Calculated properties

1. [SnF2(OH)3(H2O)]− in water, geometry: octahedral, multiplicity: 1: ωB97M-V/SMD//B3LYP-D4 with no outer waters tin–fluorine Wiberg bond order (WBO) 0.43, lowest Wiberg index between tin and a hydroxo ligand 0.58, WBI_max(Sn–OH) 0.59, Wiberg bond index (WBI) of the Sn–water bond 0.24